formula & symmetry & system & functional & remark & result \\
\hline
rhodium aluminide & Pm$\bar{3}$m, no. 221 & randomly located rhodium vacancy defects (V_Rh), defect-to-lattice-site ratio 11.8:100, corresponding to 24% of the rhodium positions & DFT-PBEsol & - & r.m.s. atomic displacement √⟨u²⟩ relative to the lattice sites 0.08 angstrom; largest principal strain against the perfect crystal at equal volume (in any cell, uncertain by up to 2 points) 0.4 % \\
ligand redistribution SiF$_4$(g) + BH$_3$(g) → SiHF$_3$(g) + BH$_2$F(g) & - & - & transition-state theory with Eckart tunneling on r²SCAN-D4//ωB97X-D3(BJ) & not checked against measurements & log₁₀ of the second-order rate constant (cm³ molecule⁻¹ s⁻¹) in the infinite-pressure limit at 100 °C -19.8; log₁₀ of the second-order rate constant (cm³ molecule⁻¹ s⁻¹) in the infinite-pressure limit at 200 °C -18.3; log₁₀ of the second-order rate constant (cm³ molecule⁻¹ s⁻¹) in the infinite-pressure limit at 300 °C -17.3; log₁₀ of the second-order rate constant (cm³ molecule⁻¹ s⁻¹) in the infinite-pressure limit at 400 °C -16.6 \\
SiH$_2$F_ad → SiH$_2$_ad + F_ad on IrSi (011) (Si-terminated, axes b < a < c) & - & - & RPBE//rev-vdW-DF2 & not checked against measurements & ΔE$_{rxn}$ (species adsorbed separately) -0.29 eV \\
Si-N cleavage reaction in the SiN_x wet etch by aqueous HF (model cluster Si(OH)$_3$-NHSiH$_3$) & - & 3 added explicit waters, c(etchant) = 1 mol/L, along the associative path & ωB97M-V/SMD//B3LYP-D4 & this method missed its lab check & ΔG$_{RC}$ relative to isolated reactants (T = 25 °C) 20.1 kJ/mol; free energy of the Si–F bond-forming transition state TS1 relative to the isolated reactants at 25 °C 46.3 kJ/mol; Gibbs energy of the addition intermediate at 25 °C measured from the isolated reactants -13.7 kJ/mol; Gibbs free energy change ΔG on going from the separated reactants to the second TS (Si–N scission) at 25 °C -5.7 kJ/mol; G$_{rel}$ of the product complex (25 °C, reference: infinitely separated reactants) -36.4 kJ/mol \\
perovskite BaTiO3 with 1 Ga for Ti and 1 F for O in 8 formula units & - & lowest arrangement found, stress-free, space group Cm, pseudocubic axes a ≤ b ≤ c, single domain at 0 K and fixed strain & DFT (LDA) & the same calculation in r2SCAN+rVV10 missed its lab check; a very soft mode makes the permittivity uncertain along one axis; functionals disagree over twofold along one direction; the cell is polar, so this may be a frozen ferroelectric's response & minimum principal static relative permittivity 34.4; second-largest eigenvalue of the total (electronic + ionic) dielectric tensor 333; maximum principal static relative permittivity 540 \\
reaction Ir(hfac)(CO)2* + O* → Ir(hfac)(CO)* + CO2* on Ir(111) & - & hfac: hexafluoroacetylacetonate & r²SCAN+rVV10//rev-vdW-DF2 & this method puts whole depositions too far uphill & ΔE$_{rxn}$ (species adsorbed separately) 0.77 eV \\
PbRh & P6/mmm, no. 191 & - & DFT-r2SCAN & not checked against measurements; the lattice has imaginary phonons at 295 K in one or more functionals & S$_F$,open/S$_F$,total 89 %; closed electron pocket share of the Fermi surface area 11 % \\
amorphous MoO$_3$ with 4.1 OH/nm² (model of the native oxide on Mo) & - & reaction O-H* + Ru(tmm)(CO)3 → O-Ru(CO)3(tmm·H)* (Ru(tmm)(CO)3 = tricarbonyl(trimethylenemethane)ruthenium), lateral cell area: 1.46 nm² & r²SCAN+rVV10 & one patch of a glass that a learned potential made & d(H–C) of the new bond in the product 1.09 angstrom; d(Ru–O) of the new bond in the product 2.09 angstrom \\
InGaZnO$_4$ (amorphous) & - & Ga atom (bonded to 4 O; 3.67 Å from the defect) at an O vacancy holding one H (charge -1; as H on metal; the missing O was bonded to 1 In and 3 Ga; nearest metals Ga at 2.0 Å, Ga at 2.2 Å, Ga at 2.5 Å, In at 2.5 Å and In at 2.9 Å) & LAK on r²SCAN geometries & such values missed their lab check; a learned potential made the glass; metals trap two of the electrons, and in HSE06 such forms are almost never as stable as charge +1 & ⁷¹Ga quadrupole coupling constant (C_Q) 18.3 MHz \\
amorphous phase of GeO$_2$ & - & reaction Ge-O + H2 → Ge-H + H-O of one molecule with one Ge-O bond, one 1.77 Å bond screened for low saddle-point and product energies, nearest neighbours 4 O for the attacked Ge and 2 Ge for the leaving O, whose bond angle is 114° & r²SCAN on r²SCAN+rVV10 geometries & not checked against measurements; a learned potential made the glass & pre-reaction complex (PRC) formation energy from the free gas molecule and the empty glass host 0.28 eV \\
the gas-phase reaction SeH(iBu) → Se + isobutane & - & - & CCSD(T)//PBE0-D3(BJ) & not checked against measurements & ΔH$_{rxn}$ at 298 K 151.9 kJ/mol \\
amorphous In-Zn oxide (In:Zn = 2:1) & - & O atom (bonded to 4 In; 3.25 Å from the defect) at interstitial H (charge -1; as H on metal; nearest metals Zn at 1.7 Å, In at 2.0 Å, Zn at 2.7 Å, In at 2.8 Å and In at 3.2 Å) & DFT-r2SCAN & such values missed their lab check; a learned potential made the glass; usually not the lowest form at this charge & ¹⁷O quadrupolar coupling constant C_Q 4.12 MHz; quadrupolar asymmetry 0.40 \\
MoN & Pnma & W migration by the interstitial mechanism, axes b < c < a & DFT-r2SCAN & not checked against measurements; the perfect host can distort, which makes this less sure & migration barrier E$_m$ (∥ [010]) 2.43 eV; migration energy for three-dimensional diffusion 2.72 eV; highest saddle-point energy along the W diffusion path relative to bulk W 11.23 eV; energy cost of the true interstitial over the most stable form, where it replaces a host atom on its site 0.24 eV; direct interstitial hopping barrier (no intermediate substitutional configuration) 2.76 eV \\
neutral P atom interacting with a neutral Cu atom in vacuum & - & lowest-energy spin-unrestricted solution found & scalar-relativistic r²SCAN & - & difference between the numbers of majority- and minority-spin electrons at 0.25 Å 0.00; difference between the numbers of majority- and minority-spin electrons at 0.35 Å 0.00; difference between the numbers of majority- and minority-spin electrons at 0.4 Å 0.00; difference between the numbers of majority- and minority-spin electrons at 0.45 Å 0.00; difference between the numbers of majority- and minority-spin electrons at 0.5 Å 0.00; difference between the numbers of majority- and minority-spin electrons at 0.7 Å 0.00 \\
gas-phase dissociative ionization e⁻ + SiH3(tBu) → SiH2(tBu) + H⁺ + 2 e⁻ & - & - & CCSD(T)//ωB97X-D3(BJ) & not checked against measurements & E$_{th}$ (thermochemical, 0 K) 17.54 eV \\
hydroxylated Al$_2$O$_3$(0001) facet (alpha phase, bridge-site OH at 15.3 per nm²) & - & etch step *Al + *OH + HBr(g) → *Al-Br + H2O(g) (HBr turning OH into H2O), lateral cell area of 1.37 nm² & r²SCAN+rVV10 & not checked against measurements & E$_{rxn}$, isolated reactants to isolated products 0.34 eV; E$_{rxn}$ at the best site found, isolated reactants to isolated products 0.34 eV \\
the Σ13 (31-40)[0001] symmetric tilt grain boundary in hcp Ru & - & - & DFT-r2SCAN & - & minimum Ru-Ru distance 2.40 angstrom \\
an isolated pair of neutral Zr and Bi atoms & - & lowest electronic state found, head-on collision, by centre-of-mass energy & scalar-relativistic MP2 & not checked against measurements & internuclear separation at closest approach for E = 300 eV 1.000 angstrom; internuclear separation at closest approach for E = 1000 eV 0.745 angstrom; internuclear separation at closest approach for E = 3000 eV 0.541 angstrom \\
solid W(acac)(OMe)3O & - & molecular crystal, sp. gr. P21/c, Z(primitive) = 4 & rev-vdW-DF2 & this method missed its lab check on differences between like compounds; melting and decomposition are ignored; this method overstates metal-organics' vapor pressures, on average over tenfold; this functional's sublimation energies depend on the pseudopotentials & log10 of the 25 °C saturation vapor pressure in Pa -3.4; log10 of the 75 °C saturation vapor pressure in Pa -0.3; log10 of the 125 °C saturation vapor pressure in Pa 1.9; log10 of the 175 °C saturation vapor pressure in Pa 3.6; temperature giving 1 Torr saturation vapor pressure over the solid 404 K \\
ligand redistribution TaCl$_5$(g) + AlH(CH$_3$)$_2$(g) → TaHCl$_4$(g) + Al(CH$_3$)$_2$Cl(g) & - & - & r²SCAN-D4//ωB97X-D3(BJ) & not checked against measurements & Δ$_r$H(298 K) -48.0 kJ/mol \\
the reaction MoO(HCl)(NH)Cl2* → MoO(NH)Cl2* + HCl* on Mo/N-terminated β-Mo2N(001) & - & - & r²SCAN+rVV10//rev-vdW-DF2 & this method puts whole depositions too far uphill & ΔE$_{rxn}$ (species adsorbed separately) -0.06 eV \\
gas-phase reaction Mo(OtBu)4 → Mo(OH)(OtBu)3 + Me2C=CH2 & - & - & ωB97M-V//PBE0-D3(BJ) & not checked against measurements; a ground state's spin is unsure & ΔH$_{rxn}$ at 298 K 69.7 kJ/mol; Δ$_r$G (298 K, 1 bar) 8 kJ/mol; Δ$_r$G (500 K, 1 bar) -35 kJ/mol; Δ$_r$G (700 K, 1 bar) -78 kJ/mol \\
GeSi3 & P-4m2 & Pd on Si's site, an ordered alloy, on the 1c site with 4 Si neighbours at a mean 2.36 Å & DD-RSH-CAM & less sure for a partly filled d or f shell; this method missed its lab check & (+/0) level relative to the valence band maximum 0.20 eV; (+/0) level's depth below the conduction band minimum 0.69 eV; (0/−) level relative to the valence band maximum 0.67 eV; (0/−) level's depth below the conduction band minimum 0.22 eV \\
the reaction AlH2Br* → AlH2* + Br* on Mo(110) & - & - & optB88-vdW//rev-vdW-DF2 & the same calculation in rev-vdW-DF2 missed its lab check; only an estimate, as no saddle converged & barrier height from the adsorbed reactant to the transition state 0.22 eV; transition-state energy referenced to the vapor-phase reactant -2.83 eV \\